{"compound": "O-deficient site (V_O) with added H close to the a-La2O3/a-SiO2 interface", "system": "2.4 Å into the a-La2O3 from interface 1", "method": "HSE06", "remark": "one site in one model; the glass itself may hold the carrier; this method missed its lab check", "transition level above valence band of amorphous La2O3 (+1/0) [eV]": 4.08}